DFT (PBEsol) run on ZnSe [#87] finished: lowest optical phonon frequency at Γ (imaginary shown as negative) = 41.70 1/cm